DFT results

compound & case & functional & remark & result \\
\hline
InGaZnO4 (amorphous, quench rate = 270 K/ps) & 12 O atoms (those within 4 Å of the defect) at an O vacancy (charge 0; the missing O was bonded to 2 In and 1 Ga; nearest metals In at 1.7 Å, In at 2.1 Å, Ga at 2.4 Å, Ga at 3.1 Å and Ga at 3.4 Å) & DFT (r2SCAN) & not checked against measurements; a learned potential made the glass; the structure isn't a minimum in HSE06 & mean O 1s binding energy shift in the initial-state approximation, relative to the same atoms without the defect 0.03 eV \\
monoclinic zirconia & substitutional F on the O site, in its lowest form at each charge & hybrid DFT (HSE06) & not checked against measurements & formation energy relative to the unstrained crystal at -1.5% hydrostatic volume strain, charge +1, Fermi energy at the valence band edge 1 meV; formation energy relative to the unstrained crystal at +1.5% hydrostatic volume strain, charge +1, Fermi energy at the valence band edge -18 meV; E_form(ε_biax = -2%) − E_form(ε_biax = 0), (001) plane, q = +1, EF = EV -92 meV; E_form(ε_biax = +2%) − E_form(ε_biax = 0), (001) plane, q = +1, EF = EV 11 meV; formation energy change ΔE_form at the VBM for defect charge +1 (uniaxial stress ∥ [100], -1% strain) -26 meV; formation energy change ΔE_form at the VBM for defect charge +1 (uniaxial stress ∥ [100], +1% strain) 22 meV \\
(101) surface of α-cristobalite SiO2 with a single-silanol density of 4.9 nm⁻² & etch step (*O)Si(OH)3 + H3PO4(g) → *OH + Si(OH)3(OPO(OH)2)(g) (H3PO4 breaking the last Si-O back bond; once the site has reacted with 2 H2O), 1.63 nm² cell & r2SCAN+rVV10 & not checked against measurements & reactant adsorption energy (negative if bound) -1.38 eV; relative energy of the separated products (separated reactants = 0) 0.56 eV; ΔE_rxn (separated reactants → separated products, best site found) 0.38 eV \\
the gas-phase ion-pair formation e⁻ + Ge(SH)3 → Ge(SH)2⁺ + SH⁻ + e⁻ & - & r2SCAN-D4//ωB97X-D3(BJ) & not checked against measurements & thermodynamic threshold energy at 0 K 8.08 eV \\
hcp Ru Σ7 (21-30)[0001] symmetrical tilt grain boundary with B impurity & one solute atom per 0.61 nm² & DFT-PBEsol & the same calculation in r2SCAN missed its lab check & min E_seg vs. interstitial solute in bulk Ru (E_seg < 0: segregation favored) -2.08 eV \\
amorphous Al2O3 & one Ne atom, at one cell's bottleneck, in a ring of 5 Al and 5 O atoms, centred 1.81 Å from the nearest atom of the undisturbed glass, closest contact Ne to O 2.13 Å & r2SCAN+rVV10 & not checked against measurements; a learned potential made the glass; bonds of the glass change & Ea for permeation (highest transition state on the easiest route through the glass vs. the free gas) 2.68 eV; Ea for diffusion (highest transition state on the easiest route through the glass vs. the most stable site) 2.30 eV; ΔZPE (permeation barrier) 0.05 eV \\
carbon-doped oxide (SiCOH) with two CH3 for every three Si (amorphous Si27C18O45H54 model) & reaction Si-O + H2O → Si-OH + H-O of one molecule with one Si-O bond, at one 1.61 Å bond picked as typical, with the attacked Si bonded to 4 O, and the leaving O to 2 Si at an angle of 145° to the bond & PBE0-D3(BJ) on r2SCAN+rVV10 geometries & not checked against measurements; the glass is a bond-switching model & energy of the unreacted molecule adjacent to the bond vs. the isolated molecule and guest-free glass -0.43 eV \\
amorphous Ga-Zn oxide (Ga:Zn = 1:1) & Ga atom (bonded to 4 O; to 5 O without the defect; 2.45 Å from the defect) at an O vacancy holding one H (charge +1; as H on metal; the missing O was bonded to 2 Ga and 2 Zn; nearest metals Zn at 1.8 Å, Zn at 2.0 Å, Ga at 2.5 Å, Zn at 3.0 Å and Ga at 3.0 Å) & HSE06 on r2SCAN geometries & such values missed their lab check; a learned potential made the glass & quadrupole interaction constant C_Q of the ⁷¹Ga nucleus -17.6 MHz \\